Compound, System, Theory, Remark, Mean F-Ti ICOHP (added F bonded to 1 Ti) [eV], Mean F-Ti bond order ICOBI (added F bonded to 1 Ti)
"hydroxylated anatase TiO2(001), with 4.7 terminal OH per nm², after replacing 0.8 OH per nm² by F", 1.28 nm² cell, r²SCAN+rVV10, from a provisional projection, -5.42, 0.75
initially clean TiN(100) after adsorption of 8.4 F atoms per nm², surface area of 0.71 nm² per cell, r²SCAN+rVV10, from a provisional projection, -6.66, 0.98